Computed values

orthorhombic Ta3CoPd2Ge3 [Amm2]
functional: WC
remark: doubtful: it includes the strain energy of another functional's geometry
E_f: -0.39 eV atom⁻¹

rhombohedral NiAg6 [R-3m]
functional: DFT (r2SCAN)
E_f: 0.16 eV atom⁻¹

Nb3TeCl7 [P3m1]
functional: SevenNet-l3i5+D3(BJ) (machine-learned potential)
E_f: -1.28 eV atom⁻¹

rhombohedral InSbS2 [R3m]
functional: RPA@r²SCAN
E_f: -0.34 eV atom⁻¹

monoclinic Co2Rh3Pt2 [C2/m]
functional: AM05
remark: doubtful: it includes the strain energy of another functional's geometry
E_f: 0.01 eV atom⁻¹

TiMoNiAl5 [P2]
functional: DFT (PBEsol)
E_f: -0.33 eV atom⁻¹

K2LaYO4 [P2/m]
functional: DFT (r2SCAN)
E_f: -2.98 eV atom⁻¹

tetragonal MgSn4S2Te3 [I4/mmm]
functional: DFT (r2SCAN)
E_f: -0.41 eV atom⁻¹

orthorhombic TiSn2 [Fddd]
functional: PET-OMat-S (machine-learned potential)
E_f: -0.26 eV atom⁻¹

rhombohedral CdAlPTe [R3m]
functional: MS2
remark: doubtful: it includes the strain energy of another functional's geometry
E_f: -0.40 eV atom⁻¹

HfAuF6 [R-3]
functional: RPA@r²SCAN
E_f: -2.60 eV atom⁻¹

orthorhombic PtIrCu2Al2 [Fmm2]
functional: DFT (r2SCAN)
E_f: -0.16 eV atom⁻¹

orthorhombic Cu3Ag [Pmm2]
functional: WC
E_f: 0.12 eV atom⁻¹

tetragonal Ni5Ag4 [I4/m]
functional: DFT (PBEsol)
E_f: 0.28 eV atom⁻¹

monoclinic La2NSeF [C2/m]
functional: DFT (r2SCAN)
E_f: -2.75 eV atom⁻¹

orthorhombic Sc2Sn3 [Immm]
functional: optB86b-vdW
remark: doubtful: it includes the strain energy of another functional's geometry
E_f: -0.48 eV atom⁻¹

monoclinic Pb5Ge4Si7 [Pm]
functional: DFT (PBEsol)
E_f: 0.27 eV atom⁻¹

Hf3TaAl2C2 [P-3m1], P-3m1 order with 17% unlike pairs
functional: LAK
remark: doubtful: it includes the strain energy of another functional's geometry
E_f: -0.72 eV atom⁻¹

tetragonal AuAlTiSe4 [I-4]
functional: DFT (PBEsol)
E_f: -0.62 eV atom⁻¹

MgSnS2 [Pmm2]
functional: DFT (LDA)
remark: doubtful: it includes the strain energy of another functional's geometry
E_f: -0.92 eV atom⁻¹

hexagonal SnHg2F6 [P-62m]
functional: DFT (r2SCAN)
E_f: -1.92 eV atom⁻¹

hexagonal CrMoPt6 [P-6m2]
functional: r²SCAN-L
E_f: -0.22 eV atom⁻¹

tetragonal ScPtSi [I4_1md]
functional: DFT (r2SCAN)
E_f: -1.12 eV atom⁻¹

TiRe2S4Se2 [P3m1]
functional: DFT (LDA)
remark: doubtful: it includes the strain energy of another functional's geometry
E_f: -0.61 eV atom⁻¹

rhombohedral WNbV2C3 [R3m]
functional: MACE-MPA-0 (machine-learned potential)
E_f: -0.39 eV atom⁻¹

tetragonal LuIrSi3 [I4mm]
functional: DFT (PBEsol)
E_f: -0.76 eV atom⁻¹

cubic SrGa6 [Pm-3m]
functional: DFT (PBEsol)
E_f: 0.08 eV atom⁻¹

trigonal Ga2Al4Sb3As3 [P3m1]
functional: DFT (PBEsol)
E_f: -0.23 eV atom⁻¹

hexagonal SrCoNi4 [P-6m2]
functional: DFT (r2SCAN)
E_f: 0.07 eV atom⁻¹

hexagonal AlB3N3As [P-6m2]
functional: SCAN
remark: doubtful: it includes the strain energy of another functional's geometry
E_f: 1.87 eV atom⁻¹

orthorhombic WMoRu5Ag [Amm2]
functional: PET-MAD-S 1.6 (machine-learned potential)
E_f: 0.15 eV atom⁻¹

monoclinic Na8Ba2Bi3Sb [Pm]
functional: DFT (PBEsol)
E_f: -0.56 eV atom⁻¹